Hf2Te2Se5S3 in P1 by r²SCAN+D3(BJ) → cell volume per atom 25.6 Å3/atom
AgAlP2Se5S in P1 by DFT-LDA → cell volume per atom 22.0 Å3/atom
KGaSe3 in Cmc21 by PET-OMAD-S (machine-learned potential) → cell volume per atom 26.8 Å3/atom
ZrAl2 in P6/mmm by vdW-DF3-opt2 → cell volume per atom 17.9 Å3/atom
RbLiZnO2 in C2/m by r2SCAN meta-GGA → cell volume per atom 13.6 Å3/atom
Sn5Pb4Si in R3m by MACE-MPA-0 (machine-learned potential) → cell volume per atom 36.4 Å3/atom
BaMg in Fd-3m by r²SCAN-L → cell volume per atom 35.7 Å3/atom
Sc4GeSe2P in P2/m by r2SCAN meta-GGA → cell volume per atom 20.2 Å3/atom